Simulation summary

Task: estimate the rev-vdW-DF2 result for CH2C(N)CHO adsorbed on the Cu(111) surface.
Answer: shortest bond from adsorbate N to surface Cu 1.93 Å, shortest bond from adsorbate O to surface Cu 2.11 Å, longest C-H bond length within the adsorbate 1.11 Å, longest C-C bond length within the adsorbate 1.48 Å, C-N bond length within the adsorbate 1.37 Å and C-O bond length within the adsorbate 1.24 Å